Calculations on a freestanding (110)-oriented tetragonal HfO$_2$ (P42/nmc) thin film with a thickness of 8 cation layers (indices based on a 3.6 × 3.6 × 5.2 Å unit cell, F substituted for 2 O per 26 Å² on each face, 2 F per O removed) with PBEsol on r²SCAN+rVV10 geometries (remark: not checked against measurements; it may have no barrier to the lower form; only metastable) yield a surface energy (mean of both faces, relative to the crystal and free HF and H2O at 0 K) of -1.37 J/m², an energy relative to the bulk monoclinic (P21/c) phase and free HF and H2O at 0 K of -143.4 meV per cation, an energy change from the bare film (per O replaced by 2 F, taking up HF and giving off H2O, negative if favorable) of -2.573 eV and a magnitude of the difference between its faces' vacuum levels of 0.03 eV.
With r²SCAN+rVV10//rev-vdW-DF2, we obtain for the reaction Al(C2H5)(Cp)* → Al(C2H5)* + (Cp)* on Al/Co-terminated CoAl(110) (remark: the same calculation in rev-vdW-DF2 missed its lab check; the slab's lower magnetic state isn't used) an activation barrier from the adsorbed reactant of 0.60 eV.
With HSE06-D3(BJ)//r²SCAN+rVV10, we obtain for bis(cyclopentadienyl)ruthenium adsorbed on a full inhibitor layer of bis(dimethylamino)dimethylsilane (bound by SiMe2(NMe2)2 + H* → SiC4H12N* + C2H7N; 2.1 per nm²) on amorphous SiO$_2$ with 4.1 OH/nm² (slab cell with a surface area of 1.45 nm²) (remark: not checked against measurements; one patch of a glass that a learned potential made; the slab has a lower form) a molecular adsorption energy (negative if bound) of -0.77 eV.
With r²SCAN, we obtain for the 90 O atoms in amorphous multicomponent oxide with In, Ga and Zn cations in a mole ratio of 1:1:2 (quenched, defect-free, sample ID 5) (remark: not checked against measurements; a learned potential made the glass) a mean initial-state O 1s binding-energy shift (of the 3 bonded to 1 In and 2 Ga, relative to the mean of all) of 0.19 eV, a mean initial-state O 1s binding-energy shift (of the 13 bonded to 1 In, 1 Ga and 1 Zn, relative to the mean of all) of -0.23 eV, a mean initial-state O 1s binding-energy shift (of the 8 bonded to 1 In, 1 Ga and 2 Zn, relative to the mean of all) of 0.37 eV, a mean initial-state O 1s binding-energy shift (of the 4 bonded to 1 In and 2 Zn, relative to the mean of all) of -0.66 eV, a mean initial-state O 1s binding-energy shift (of the 4 bonded to 1 In and 3 Zn, relative to the mean of all) of -0.12 eV and a mean initial-state O 1s binding-energy shift (of the 5 bonded to 4 Zn, relative to the mean of all) of -0.19 eV.
With r²SCAN+rVV10//rev-vdW-DF2, we obtain for the reaction AlH3(N(CH3)3)* → AlH3* + N(CH3)3* on Al/Ni-terminated NiAl(110) precovered with 12.8 Al per nm² (0.94 nm² cell) (remark: the same calculation in rev-vdW-DF2 missed its lab check on clean surfaces' barriers; only an estimate, as no saddle converged; the clean surface's value is doubtful) an energy of the transition state less that on the clean surface, both relative to the gas of 1.01 eV.
With rev-vdW-DF2 on r²SCAN+rVV10 geometries, we obtain for one triplet O2 molecule in Si$_2$N$_2$O in non-crystalline form (at one cell's bottleneck, in a ring of 6 Si, 5 N and 1 O atoms, centred 1.85 Å from the nearest atom of the undisturbed glass, closest contact O to N 2.36 Å) (remark: not checked against measurements; a learned potential made the glass; the search can miss sites where the gas takes an electron or reacts; for the intact gas, which may also react with the glass) a barrier to permeation (highest point of the easiest path through the glass, relative to the free gas) of 2.87 eV and a barrier to diffusion (highest point of the easiest path through the glass, relative to the lowest site) of 2.23 eV.
Calculations on the reaction O-H* + SiH3(nBu) → O-SiH2(nBu)* + H2 (SiH3(nBu) = butylsilane) on amorphous Al2O3 with 7.2 OH per nm² (1.11 nm² cell) with rev-vdW-DF2//r²SCAN+rVV10 (remark: r2SCAN+rVV10 missed its lab check on barriers; a higher saddle may lie on the way; one patch of a glass that a learned potential made; the slab has a lower form) yield a transition-state energy (relative to the separated reactants) of 0.22 eV.
With r²SCAN, we obtain for oxygen at the Σ11 [1$\bar{1}$0](113) symmetrical tilt grain boundary in body-centered cubic molybdenum (interstitially segregated, 1.01 solute atoms per square nanometre) a shortest O-Mo distance of 2.05 Å, a Bader charge of the O solute of -1.24 e and an expansion normal to the boundary, relative to the clean one of 0.04 Å.